First-principles data

When cinnabar (HgS) (space group P3221) (-1% biaxial strain in the (0001) plane) is calculated with revPBE+D3(BJ), the mean electron effective mass is 0.64 m_e. Experimentally, unstrained HgS (zinc blende, F-43m) has an electron mass of 0.05 m_e.
When Mg2GeSiN4 (space group I-4, no. 82) (at p = 10 GPa) is calculated with GGA-PBEsol, the mean electron effective mass is 0.46 m_e.